Computed values

bare monoclinic ZrO2(-111), Si atom (in SiH3; bonded to 3 H, and to O of the surface) of reacted SiH3Cl (split into SiH3 (on O) and Cl (on Zr)), coverage 0.75 per nm² | HSE06 ΔSCF on r²SCAN+rVV10 geometries (remark: its lab check passed, but had no case like this; other products may be lower) | Si 2p3/2 core-level binding energy (CLBE, from the surface's pre-adsorption vacuum level, aligned to one measured peak) 106.43 eV
3C-SiC(001)-2×1 with the rest of the surface covered by H, reaction C2H5* → H* + C2H4(g) (β-hydride elimination; the group's β H atom goes to the Si atom that bore the alkyl) at the two atoms of one dimer (Si-C2H5 and Si-H), 1.52 nm² surface cell | r²SCAN+rVV10 (remark: other bonds change too) | length of the newly formed H-Si bond in the product 1.70 Å
InGaZnO4 with an amorphous structure, H atom (neighbours Zn at 1.64 Å (which has 3 O), In at 1.98 Å (5 O); nearest O at 2.70 and 2.76 Å) at an O vacancy holding one H (charge 0; as H on metal; the missing O was bonded to 3 In and 1 Zn; nearest metals Zn at 1.8 Å, In at 2.2 Å, In at 2.4 Å, In at 2.6 Å and Zn at 3.0 Å) | HSE06 on r²SCAN geometries (remark: not checked against measurements; a learned potential made the glass; it may ionize in a larger cell; this form is never the stable one in HSE06) | one-third of the trace of the ¹H hyperfine tensor 5.6 MHz | ¹H hyperfine interaction along the principal axis of weakest coupling 4.7 MHz | ¹H hyperfine interaction along the principal axis of second-strongest coupling 5.0 MHz | largest-magnitude principal value of the ¹H hyperfine tensor 7.1 MHz
Mg-doped monoclinic Hf0.75Zr0.25O2 (P21/c) with Mg on 6.25% of cation sites and charge-compensating vacancies on 3.12% of O sites, zero stress, one Hf23Zr7Mg2O62 special quasirandom structure (SQS) | HSE06 on r²SCAN+rVV10 geometries (remark: not checked against measurements) | shift of the highest occupied level from its position in the polar Pca2_1 phase, using anion alignment -0.02 eV | conduction band minimum relative to that of the polar Pca21 phase (aligned at the anions) -0.09 eV